DFT results

| crystal | space group | theory | calculated HOMO-LUMO energy gap ΔE_HL [eV] |
|---|---|---|---|
| ordered Ta₀.₁₂₅Nb₀.₈₇₅P | Amm2 | PBEsol | 0.000 |